Simulation summary

gaseous TiCpMe3, name: (cyclopentadienyl)trimethyltitanium by ωB97M-V//ωB97X-D3(BJ) (remark: not checked against measurements) → ionization energy without geometry relaxation 9.07 eV, IE_ad (rearranged cation structure) 6.27 eV, vertical electron affinity (VEA) 0.25 eV, adiabatic electron affinity EA_ad 0.79 eV, VDE of the anion 1.12 eV
bare monoclinic HfO2(-111), ligand transfer O* + TiF4 → O-TiF3* + F*, which hands F to a top Hf atom (originally bonded to 6 O), 1.31 nm² cell by RPBE//r2SCAN+rVV10 (remark: not checked against measurements; a higher saddle may lie on the way; the barrier may be largely the molecule's release from another site) → E_a from the adsorbed state -0.06 eV, energy of the transition state relative to the isolated reactants -0.96 eV, reverse activation energy -0.07 eV, overall barrier (largest rise from any state to a later one) 0.07 eV
cubic Al2Ca in Fd-3m, no. 227, aluminum antisite on the calcium site (Al_{Ca}) by r2SCAN + dilute-defect thermodynamics (remark: not checked against measurements) → effective defect formation energy in the stoichiometric compound at low temperature 1.36 eV
clean W(110) surface after addition of 7.1 Cl/nm², recoil ejection of Cl from the surface, Cl knocked outward at 0° to the surface normal, no atom higher, 3 Cl-W bonds to the substrate, 0.85 nm² supercell at 0 K by r2SCAN+rVV10 on r2SCAN geometries (remark: the same calculation in r2SCAN missed its lab check on differences between elements' cohesive energies) → energy cost of removing a neutral chlorine atom with all atomic positions fixed 4.22 eV
dissociative (e,2e) reaction of gas-phase HOI leading to neutral OH and the I⁺ ion by B2GP-PLYP-D3(BJ)//ωB97X-D3(BJ) (remark: not checked against measurements) → 0 K thermochemical threshold energy 12.18 eV
aqueous hydrolysis step [MoO(OH)4]⁻ + H2O → [MoO(OH)5]²⁻ + H⁺ by PBE0-D3(BJ)/SMD//B3LYP-D4 with no outer waters and a literature proton hydration energy (remark: the same calculation in ωB97M-V/SMD missed its lab check; the method's mean absolute error on like measurements is 4.1 log units) → dissociation constant (pKa, 25 °C) 26.1
SnO2 (P42/mnm) at a substitutional Cl doping level of 8.6×10²⁰/cm³ (1.56% of O positions), host at its undoped r2SCAN lattice constants, regularly spaced neutral dopants with local mm2 symmetry, without spin-orbit effects by r2SCAN meta-GGA (remark: the same calculation in HSE06 missed its lab check; another form is close in energy, and other methods may prefer it) → theoretical bandgap shift of the undoped host with the same number of added electrons and a uniform compensating background -0.005 eV, optical bandgap increase of the undoped host with as many excess electrons in a homogeneous neutralizing background 1.276 eV, optical effective mass of the undoped host with the same number of electrons added in a jellium background 0.376 mₑ, unscreened ω_p of the jellium-compensated pristine host at equal electron concentration 1.78 eV
layer of CHC adsorbates on the mixed Sc–Si termination of ScSi(010) (axis convention c < a < b), 1.16 nm² of surface per periodic cell by rev-vdW-DF2 (remark: not checked against measurements; the surface itself rearranges; at best metastable in rev-vdW-DF2; lies above a mixture of thinner and denser layers in rev-vdW-DF2) → mean formation energy per adsorbate at 8.6 per nm², against CH4(g) and H2(g) 3.59 eV
a-InGaZnO4 at a low density of 5.24 g/cm³, O atom (bonded to 1 In, 1 Ga and 2 Zn; 3.40 Å from the defect) at interstitial H (charge -1; as a hydroxyl; nearest metals Zn at 2.5 Å, In at 2.7 Å, Zn at 2.7 Å, Ga at 3.0 Å and Zn at 3.2 Å) by r2SCAN meta-GGA (remark: such values missed their lab check; a learned potential made the glass; metals trap two of the electrons, and in HSE06 such forms are almost never as stable as charge +1; includes a lasting rearrangement of the glass) → electric quadrupole coupling constant C_Q of the O-17 nucleus 2.10 MHz, η (EFG) 0.63
dmpd adsorbed on Ru(10-15), dmpd: 2,4-dimethylpentadienyl by rev-vdW-DF2 (remark: this method missed its lab check) → reaction energy of formation from gaseous CH4 and gaseous H2 3.17 eV
near-interface N DB (backed by 2 Si) in the SiO2/Si3N4 stack, 0.4 Å deep in a-Si3N4, measured from interface 1 by TASK (remark: one site in one model; the glass itself may hold the carrier; the same calculation in HSE06 missed its lab check) → (0/-1) charge transition level above the VBM of amorphous Si3N4 0.32 eV
zinc-blende ZnTe, B substitutional on Zn by r2SCAN+rVV10 with HSE06 band edges (remark: spin-orbit coupling matters here, and is left out; this method missed its lab check) → ε(+/-) − E_v 1.70 eV, E_c − ε(+/-) 0.62 eV
amorphous In-Ga oxide (In:Ga = 3:1), O atom (bonded to 1 In and 2 Ga; 3.07 Å from the defect) at interstitial H (charge -1; as a hydroxyl; nearest metals In at 2.6 Å, Ga at 2.6 Å, In at 2.8 Å, In at 2.8 Å and In at 3.1 Å) by r2SCAN meta-GGA (remark: not checked against measurements; a learned potential made the glass; it may ionize in a larger cell; metals trap two of the electrons, and in HSE06 such forms are almost never as stable as charge +1; includes a lasting rearrangement of the glass; without the cell's charged background, about 0.2 eV higher per unit of positive charge; with the core hole its sign may differ) → initial-state chemical shift of the O 1s binding energy from its mean in the defect-free film -0.19 eV, initial-state O 1s core-level binding energy shift relative to the same atom in the defect-free structure -0.01 eV
amorphous InGaO_x (In/Ga = 1/2), O atom (bonded to 2 In and 1 Ga; 3.99 Å from the defect) at an O vacancy holding one H (charge -1; as H on metal; the missing O was bonded to 4 Ga; nearest metals Ga at 1.7 Å, Ga at 2.0 Å, Ga at 2.2 Å, Ga at 2.2 Å and Ga at 3.3 Å) by r2SCAN meta-GGA (remark: not checked against measurements; a learned potential made the glass; it may ionize in a larger cell; metals trap two of the electrons, and in HSE06 such forms are almost never as stable as charge +1; without the cell's charged background, about 0.2 eV higher per unit of positive charge; with the core hole its sign may differ) → initial-state chemical shift of the O 1s binding energy from its mean in the defect-free film 0.05 eV, initial-state O 1s core-level binding energy shift relative to the same atom in the defect-free structure 0.07 eV
atomic Cl adsorbed on AlN(0001), with OH on three in four of the top Al atoms and H2O on the rest, coverage 1.00 per nm² by rev-vdW-DF2//r2SCAN+rVV10 (remark: not checked against measurements; the slab has an unscreened polarization field; the surface is metastable, as it has a lower form; a bond of the surface opens) → adsorption energy (negative if bound) -0.90 eV, adsorption energy referenced to half a gas-phase Cl2 molecule 0.52 eV
bare RuAl(110), N atom (in C8H24N4Ta; bonded to 2 C and Ta; N-C 1.45 to 1.46 Å, N-Ta 2.01 Å) of reacted Ta(NMe2)5 (split into C8H24N4Ta (on Al and Ru), C2H5N (on Al and Ru) and H (on Ru)), coverage 1.00 per nm² by r2SCAN ΔSCF on r2SCAN+rVV10 geometries (remark: not checked against measurements; other products may be lower) → N 1s photoemission binding-energy shift ΔE_b from N bonded to 2 C and Ta in gas-phase PDMAT (averaged over the molecule's inequivalent atoms of this type), corrected by adding the surface's pre-adsorption work function 0.28 eV, initial-state part of the N 1s shift (relative to N bonded to 2 C and Ta in gaseous Ta(NMe2)5, the mean over its unlike such atoms, after adding the adsorbate-free surface's work function) 2.14 eV, final-state (screening) part of the N 1s shift (relative to N bonded to 2 C and Ta in gaseous Ta(NMe2)5, the mean over its unlike such atoms, after adding the adsorbate-free surface's work function) -1.86 eV
MFM capacitor at 0 V (ferroelectric: tetragonal P4mm PbTiO3 (001), both electrodes: Pt (001)), 17 cation planes thick, ending in PbO, fcc Pt strained to fit the film, abrupt single-domain model, with Ca in place of all the outermost cations at its top interface by TASK on r2SCAN+rVV10 geometries (remark: not checked against measurements; carriers spilled into the film in r2SCAN+rVV10, so barriers and fields reflect a pinned band edge, not the interface; such voltages were far off in lab checks, mostly with the wrong sign) → internal bias voltage at zero displacement field (top minus bottom electron barrier height) -0.71 V
SiClF3(ads) on Ti5Si3(0001) with Si/Ti termination by r2SCAN+rVV10//rev-vdW-DF2 (remark: the same calculation in rev-vdW-DF2 missed its lab check; run without spin, with rev-vdW-DF2's change with spin added; the program warned about an electronic state; some starts fell apart, so it may be short-lived) → adsorption energy E_ads (negative = bound) -1.99 eV, formation energy (gas-phase reference states: HF, SiH4, HCl, H2) -6.97 eV
alpha-Al2O3 in R-3c, Ge on Al's site, charge 0, spin 1/2, about C3 symmetry, nucleus: Ge with 6 O at 1.97 to 2.12 Å, part of the defect and with the most spin by PBEsol on HSE06 geometries (remark: this charge is never the stable one) → ⁷³Ge quadrupolar coupling constant -12.2 MHz, N↑ − N↓ in the atom's Voronoi cell 0.362 electrons
gas-phase reaction SiCl3Br → SiCl3 + Br by ωB97M-V//PBE0-D3(BJ) → bond dissociation enthalpy, ΔH_298 379.0 kJ/mol, ΔG_r at 298 K and 1 bar 337 kJ/mol, ΔG_r at 500 K and 1 bar 308 kJ/mol, ΔG_r at 700 K and 1 bar 280 kJ/mol
aqueous cleavage of the Sn-O bond of Sn(CH3)(OH)2-OSn(OH)2CH3 (a cluster model of a tin-oxo resist) by F⁻, 3 additional explicit waters, etchant concentration 1 mol/L, via initial coordination of the entering group to the metal by LC-ωPBE-D3(BJ)/SMD//B3LYP-D4 (remark: this method missed its lab check; the change with temperature is unreliable; the metal has fewer neighbors than in many solids, so may react far more easily than its film; the metal may hold too few waters; ωB97M-V's barriers on metals are below measured ones; forms with a further bridge, which can be much lower, were left out) → common logarithm of the transition-state theory (TST) rate per bond per second in 1 molar etchant at 80 °C 7.3
the gas-phase ligand exchange Ga(CH3)3 + AlCl3 → Ga(CH3)2Cl + Al(CH3)Cl2 by ωB97X-D3(BJ) → ΔS_r(T = 298 K, P = 1 bar) 17.2 J/(mol K), zero-point energy correction to the reaction enthalpy 1.2 kJ/mol
single Al adatom on a defect-free, free-standing h-BN monolayer by r2SCAN+rVV10 (remark: this method missed its lab check) → E_ads at the most favorable site, referenced to the isolated atom, positive for binding 0.30 eV, relative energy of the permeation transition state (reference: isolated atom) 5.40 eV, E_f at the lowest-energy site (μ_Al = bulk Al) 3.44 eV, energy of the penetration transition state referenced to bulk Al 9.13 eV
ZrO2 in the tetragonal P42/nmc phase with 12.5% gallium and 12.5% niobium substitution on the cation sublattice, zero stress, one Zr24Ga4Nb4O64 special quasirandom structure (SQS) by r2SCAN+rVV10 (remark: the tetragonal cell is distorted, and is tetragonal only on average) → mean Ga charge state from Bader partitioning, positive for electron loss 2.01 e, mean Zr charge state from Bader partitioning, positive for electron loss 2.69 e, mean Nb charge state from Bader partitioning, positive for electron loss 2.87 e, mean O charge state from Bader partitioning, positive for electron loss -1.31 e
gaseous PO2H, name: hydridodioxophosphorus by PBE0-D3(BJ)//ωB97X-D3(BJ) (remark: not checked against measurements) → ionization energy without geometry relaxation 12.68 eV, adiabatic ionization potential 12.23 eV, adiabatic electron affinity EA_ad 1.32 eV, VDE of the anion 2.33 eV
gas-phase dissociative ionization e⁻ + SiMe2(NH2) → SiMe(NH2) + CH3⁺ + 2 e⁻ by CCSD(T)//ωB97X-D3(BJ) (remark: not checked against measurements) → 0 K thermochemical threshold energy 11.84 eV
reaction MoBr(CO)2(g) + e⁻ → MoBr(CO)(g) + CO⁺(g) + 2e⁻ by r2SCAN-D4//ωB97X-D3(BJ) (remark: not checked against measurements; a ground state's spin is unsure) → 0 K thermochemical threshold energy 15.37 eV
Σ37 (610)[001] symmetric tilt grain boundary in diamond-cubic Si by DFT (PBEsol) (remark: not checked against measurements) → specific grain boundary energy 0.628 J m-2
MgNi2Sn in Fm-3m by r2SCAN + Boltzmann transport (remark: this method missed its lab check) → electron-phonon resistivity ρ_e-ph at T = 295 K 8.48 uOhm cm, electron-phonon resistivity ρ_e-ph at T = 373 K 10.8 uOhm cm, electron-phonon resistivity ρ_e-ph at T = 673 K 19.7 uOhm cm
porous organosilicate glass (SiCOH) with two methyl groups to three Si (modelled as Si27C18O45H54), one CO molecule, at one cell's bottleneck, centred 3.03 Å from the nearest atom of the undisturbed glass, closest contact O to H 2.97 Å, at the transition state by r2SCAN+rVV10 (remark: the glass is a bond-switching model; the gas only turns or shifts at the saddle; the top is approximate, as no saddle converged) → harmonic wavenumber ν̃ of the highest-frequency guest mode in a rigid glass matrix 2180 1/cm, guest harm. vib. freq. (2nd highest, glass fixed) 100 1/cm, 3rd highest harmonic frequency of the guest (host atoms fixed) 60 1/cm, ω_harm of the guest (4th highest mode, fixed host) 40 1/cm
amorphous indium gallium zinc oxide with an atomic ratio of In:Ga:Zn = 3:1:1, O atom (neighbours In at 2.04 Å (which has 5 O), In at 2.08 Å (5 O), In at 2.11 Å (5 O); 2.85 Å from the defect) at an O vacancy holding one H (charge -1; as H on metal; the missing O was bonded to 2 In and 1 Zn; nearest metals In at 1.6 Å, In at 2.1 Å, In at 2.2 Å, Zn at 2.6 Å and Zn at 3.1 Å) by r2SCAN meta-GGA (remark: not checked against measurements; a learned potential made the glass; it may ionize in a larger cell; metals trap two of the electrons, and in HSE06 such forms are almost never as stable as charge +1; without the cell's charged background, about 0.2 eV higher per unit of positive charge; with the core hole its sign may differ) → initial-state chemical shift of the O 1s binding energy from its mean in the defect-free film -0.15 eV, initial-state O 1s core-level binding energy shift relative to the same atom in the defect-free structure -0.35 eV
amorphous indium gallium zinc oxide with an atomic ratio of In:Ga:Zn = 2:1:2, O atom (neighbours Ga at 1.90 Å (which has 4 O), Zn at 1.99 Å (4 O), In at 2.23 Å (6 O), In at 2.27 Å (5 O)), defect-free melt-quenched model 4, after rearrangement to a lower-energy configuration, 1 eV broadening, energies calibrated against the measured peak of ZnO by LAK with a full core hole on r2SCAN geometries (remark: not checked against measurements; a learned potential made the glass) → peak absorption cross section at the oxygen K edge (1st peak out of 2) 0.97 Mb, O K-edge XAS peak cross-section (peak 2 of 2) 1.08 Mb